Calculated properties

Q: What does optB88-vdW on rev-vdW-DF2 geometries give for an ordered monolayer of the carboxylic acid C9H18O2 (R-COOH → RCOO* + H*, R = octyl, H* on a surface anion) on uncovered (101̄0) surface of hexagonal wurtzite-type ZnO (4.47 molecules per nm², 3 per cell) (remark: not checked against measurements)?
A: The grafting energy per molecule from the vapour onto the ungrafted surface (favourable when negative) is -2.93 eV.

Q: What does rev-vdW-DF2 give for an ordered monolayer of the amine C6H7N (R-NH2 → RNH2*, R = phenyl) on bare tetragonal SrTiO3(001), TiO2-ended (3.3 molecules per nm², 1 per cell) (remark: not checked against measurements)?
A: The grafting energy per molecule from the vapour onto the ungrafted surface (favourable when negative) is -1.33 eV and the monolayer formation energy per unit area from the uncoated surface and the gas (negative if favourable) is -4.4 eV/nm².

Task: estimate the optB88-vdW on rev-vdW-DF2 geometries result for an ordered monolayer of the carboxylic acid C13H10O2 (R-COOH → RCOO* + ½ H2, R = biphenyl-4-yl) on unmodified nickel (111) (3.21 molecules per nm², 1 per cell) (remark: not checked against measurements).
Answer: grafting energy per molecule from the vapour onto the ungrafted surface (favourable when negative) -1.75 eV

Task: estimate the r2SCAN+rVV10 on rev-vdW-DF2 geometries result for an ordered monolayer of the carboxylic acid C13H26O2 (R-COOH → RCOO* + ½ H2, R = dodecyl) on bare (110) surface of NiAl (3.46 molecules per nm², 2 per cell) (remark: not checked against measurements).
Answer: grafting energy per molecule from the vapour onto the ungrafted surface (favourable when negative) -2.41 eV and substrate work function before coating 4.86 eV